Simulation summary

Task: estimate the PBEsol result for CaAg2AlSe4 (space group #23).
Answer: mass per unit volume 5.403 g/cm3, mean nearest-neighbour distance 2.521 angstrom, unit cell dimension a 7.055 angstrom, b-axis lattice constant 7.089 angstrom, lattice parameter c 7.357 angstrom and average of the 8 shortest interatomic distances from the Ca site 3.179 angstrom